BaYSe2F [P4/mmm] by DD-RSH-CAM -> calculated largest spacing between adjacent energy levels near the Fermi level 2.913 eV, calculated HOMO-LUMO gap 2.913 eV
Ti3Br2Cl4 [P1] by rev-vdW-DF2 (remark: doubtful: it relaxed to a cell whose proportions differ from the given one's by over 8%) -> effective mass of electrons 1.12 m_0
NaBaAgSnSe4 [I-4], (100) facet, thickness t = 14.8 Å by N12-SX -> electron affinity 3.74 eV
MgPt8 [I4/mmm] by HISS -> calculated energy band gap 0.00 eV